- AlRu (Pm3̄m, no. 221), Rh atom occupying an Al lattice site: DFT-r2SCAN (remark: not checked against measurements) formation energy above that of the most favorable Rh site, at the Ru-rich extreme where the formation energy of a native defect falls to zero 1.41 eV, formation energy above that of the most favorable Rh site, at the Al-rich extreme where the formation energy of a native defect falls to zero 3.31 eV, formation energy relative to the most stable Rh site, at the midpoint of the chemical potential range 2.36 eV
- NiAl (Pm-3m), Rh on Ni's site: RPBE (remark: not checked against measurements) formation energy above that of the most favorable Rh site, at the Ni-rich extreme where the formation energy of a native defect falls to zero 0.00 eV, formation energy above that of the most favorable Rh site, at the Al-rich extreme where the formation energy of a native defect falls to zero 0.00 eV, formation energy relative to the most stable Rh site, at the midpoint of the chemical potential range 0.00 eV